Computed values

- Ta₄Ti₂ZrHfGe₄ in Amm2, 4 GPa: HSE D(E) averaged from about 0.4 eV below to about 0.4 eV above EF 0.393 states/eV per atom
- GaCdSbSe in R3m: r²SCAN CBM effective mass 0.05 m0
- ZrHfBa₂P₄ in P2/m: PBEsol+SOC D(E) averaged from about 0.2 eV below to about 0.2 eV above EF 0.190 states/eV per atom
- TiMo5Pt2 in P-4m2: GGA-PBEsol calculated energy band gap 0.00 eV
- Ga₃V in I4/mmm: SevenNet-0 (machine-learned potential) (remark: without LO-TO splitting) ω_max(Γ) 199 cm-1
- Na2TlPSe4 in I-42m: HSE calculated minimum vertical band gap 2.868 eV
- BiYCd₂O₆ in R3: QSGW calculated minimum vertical band gap 3.472 eV
- Hf₂La₂O₇ in C2/m: HSE calculated energy band gap 5.62 eV; vs observed: Hf2La2O7 (Fd-3m): band gap 5.6 eV (film, photoconductivity)